Calculated properties

- tetragonal CaTiPd2Bi2 (space group #122): r²SCAN K_0 85 GPa